Computed values

Experimentally, SiO2 (amorphous) at ambient pressure has a Poisson's ratio of 0.17 (glass). Experimentally, SiO2 (amorphous, fused quartz) at ambient pressure has a shear modulus of 31 GPa (293 K). Experimentally, SiO2 (amorphous, vitreous) at ambient pressure has a Young's modulus of 73 GPa (298 K). According to PBEsol, SiO₂ (C222₁, #20) (at 6 GPa) has a polycrystalline shear modulus in the Voigt-Reuss-Hill approximation of 21.63 GPa, a Young's modulus (Voigt–Reuss–Hill average) of 56.40 GPa and a VRH Poisson's ratio of 0.304.

At the PBEsol level, rhombohedral LaCuO₃ (-2.4% uniaxial strain along [0001]) shows a DOS within ~0.2 eV of E_F of 0.272 states/eV per atom, an E(ε) − E(0) of 4.143 meV/atom and a longitudinal stress in uniaxial tension (+) or compression (−) of -4.950 GPa.

According to SevenNet-l3i5 (machine-learned potential), Ta3Zr2CN4 (P3m1) has a ΔE_f of -1.06 eV/atom.

At the PBEsol level, AgIn₂Sn (P4mm, #99) shows a ΔE_f of 0.00 eV/atom.

At the LDA level, MoAl (Cmmm, #65) shows a volume per atom of 14.6 Å^3/atom.

According to PBEsol, Ti₂PtAu (Cmmm, #65) (remark: without LO-TO splitting) has a highest optical phonon frequency at Γ of 282 cm^-1.

At the r2SCAN level, BaAgInSn₂ (Imm2, #44) shows a ΔE_f of -0.47 eV/atom.

At the PBEsol level, K₃HF₂ (Immm, #71) shows a ΔE_f of -1.89 eV/atom.